the reaction C2H2* → CHC* + H* on Rh(100) by rev-vdW-DF2 => d$_{TS}$(C-H), breaking bond 1.54 Å, ν$_{imag}$ of the transition state (magnitude, slab frozen) 801 1/cm, net Bader charge on the adsorbate in the activated complex -0.39 e, ZPVE correction to the forward barrier height -0.15 eV
*(CH3)2NNH2 → *CH3N(CH2)NH2 + *H on CH2CHCH2*-precovered Ru(0001), 2.9 CH2CHCH2* nm⁻², surface cell area 1.02 nm² by rev-vdW-DF2 => d$_{TS}$(C-H), breaking bond 1.43 Å, ν$_{imag}$ of the transition state (magnitude, slab frozen) 946 1/cm, net Bader charge on the adsorbate in the activated complex -0.02 e, ZPVE correction to the forward barrier height -0.14 eV
reaction Ir(C2H4)2(Cp)* → Ir(cyclo[CCHCHCHCH])(C2H4)2* + H* on Ir(111) precovered with 5.6 NH per nm², cell cross-section 1.61 nm^2 by rev-vdW-DF2 (remark: counts from the reactant's rearranged layer; the search may have missed a lower arrangement of the layer) => d$_{TS}$(C-H), breaking bond 1.47 Å, ν$_{imag}$ of the transition state (magnitude, slab frozen) 705 1/cm, net Bader charge on the adsorbate in the activated complex -0.09 e, ZPVE correction to the forward barrier height -0.18 eV